- copper germanate, Li-on-Cu substitution in a sheet, 1 of 6 replaced: PBEsol ΔE_sub -2.48 eV
- β-Mn-type Mo3Al2C, Sn-on-Al substitution, 1 of 16 replaced: HSE06 ΔE_sub 1.25 eV
- tellurium trioxide (space group P6_322), vanadium-on-Te substitution, 1 of 12 replaced: mBEEF (remark: doubtful: it includes the strain energy of another functional's geometry) ΔE_sub -2.82 eV
- FeIr3 (space group P4/mmm), Pb-on-Ir substitution (site 2 of 2), 1 of 24 replaced: HSE06 (remark: doubtful: it includes the strain energy of another functional's geometry) ΔE_sub 1.14 eV
- Pb7S4Se3 (space group P1), As-on-Se substitution (site 2 of 3), 1 of 6 replaced: PBEsol (remark: doubtful) ΔE_sub 1.54 eV
- Ti3TaMo8 (space group Immm), Cr-on-Mo substitution (next to 9 Mo, 2 Ta and 3 Ti), 1 of 24 replaced: BEEF-vdW (remark: doubtful: it includes the strain energy of another functional's geometry) ΔE_sub 0.44 eV
- palladium silicide (space group P31m), Mg-on-Pd substitution (4-fold site), 1 of 18 replaced: PET-OMat-S (machine-learned potential) ΔE_sub 1.00 eV
- 3R-silver indium oxide, W-on-Ag substitution, 1 of 7 replaced: mBEEF (remark: doubtful: it includes the strain energy of another functional's geometry) ΔE_sub 2.84 eV
- alpha-bismuth ferrite, Li-on-Fe substitution, 1 of 8 replaced: PBEsol ΔE_sub -0.93 eV
- tetragonal silver gallium sulfide, Mo-on-Ga substitution, 1 of 10 replaced: MACE-MPA-0 (machine-learned potential) ΔE_sub 1.73 eV
- hexagonal tungsten disilicide (space group P6_222), Y-on-W substitution, 1 of 9 replaced: r2SCAN ΔE_sub 1.38 eV
- ordered In0.5Ga0.5S0.75Te0.25 (space group Pm), Hg-on-In substitution (6-fold site), 1 of 8 replaced: r2SCAN ΔE_sub 0.99 eV
- hexagonal gallium telluride (space group P6_3/mmc), Cd-on-Te substitution, 1 of 16 replaced: LDA (remark: doubtful: it includes the strain energy of another functional's geometry) ΔE_sub 2.19 eV
- Pt2Al3 (space group P-3m1), Hf-on-Al substitution (6-fold site), 1 of 18 replaced: PET-OMAD-S (machine-learned potential) ΔE_sub 0.67 eV
- Pd3In (space group Pm-3m), Co substituting for Pd, 1 in 24: r2SCAN ΔE_sub 0.56 eV
- Pb3O4 (space group P42/mbc), As substituting for Pb (6-fold site), 1 in 12: LDA (remark: doubtful: it includes the strain energy of another functional's geometry) ΔE_sub -0.41 eV